1. amorphous SiO2 with 4.1 OH per nm², reaction Mo(CO)6 → Mo(CO)5* + CO at a full inhibitor layer of octylphosphonic acid (bound by OctPO3H2 + OH* → PC8H18O3* + H2O; 4.1 per nm²), less one molecule per cell,, 1.45 nm² cell, gas at 10 Pa: transition-state theory on ωB97M-V//r2SCAN+rVV10 (remark: not checked against measurements; an unconfirmed saddle; one patch of a glass that a learned potential made; the reference layer relaxed to a lower form; the slab has a lower form; with estimated vibrations) log10 k_fwd (k_fwd in s⁻¹, adsorbed reactant) at 250 °C -6.0